DFT results

Crystal; Space group; Method; Remark; Result
Sr2Y4Cu2Fe2O13; C2/c; r2SCAN+U; -; ΔE_f -2.81 eV atom⁻¹
ScPd2In4; P4/mmm; r2SCAN; metallic, and in good metals electrons carry most of the heat; "B/G 2.32; speed of longitudinal sound waves 4.21 km s⁻¹; speed of sound (transverse waves) 2.20 km s⁻¹; mean sound speed 2.47 km s⁻¹; characteristic Debye temperature Θ 269 K; lower limit of lattice thermal conductivity 0.64 W/(m·K)"
LaPd7Zn5; Imm2; r2SCAN; -; "Zn 3d orbital occupancy per atom 10; normalized first moment of the occupied Zn 3d projected density of states about E_F -7.45 eV"
tetragonal Ca₂Ag₄Zn₃Al; P4̄m2, tetragonal; r2SCAN; -; "electric field gradient V_zz at Ca 1.07 ×10²¹ V/m²; asymmetry parameter of the electric field gradient at Ca 0.04; magnitude of C_Q(Ca) 1.06 MHz; highest pure quadrupole resonance frequency of calcium 0.226 MHz; electric field gradient V_zz at Al -1.55 ×10²¹ V/m²; asymmetry parameter of the electric field gradient at Al 0.00"
orthorhombic SrYCuTe₃; Cmcm, orthorhombic; r2SCAN+rVV10; -; "shortest Cu–Te distance 2.63 Å; shortest Y–Te distance 3.04 Å; shortest Sr–Te distance 3.33 Å"
monoclinic C₁₄H₁₂N₂O₄S; P2₁, monoclinic; r2SCAN+rVV10; -; calculated smallest direct band-gap energy E_g,dir 2.39 eV
orthorhombic NiPd₃Cu₄; Immm, orthorhombic; r2SCAN; -; "Drude plasma frequency 5.50 eV; Fermi-surface rms average of v_F 4.77 ×10⁵ m/s; λ × ρ_0 9.49 ×10⁻¹⁶ Ω m²; ω_p,min 4.91 eV; Drude plasma energy (maximum over directions) 5.99 eV; resistivity scaling figure of merit ρλ for the best axis 7.45 ×10⁻¹⁶ Ω m²"
orthorhombic SrLaAuS₃; Cmcm, orthorhombic; r2SCAN; -; "shortest Au–S distance 2.49 Å; shortest La–S distance 2.92 Å; shortest Sr–S distance 3.00 Å"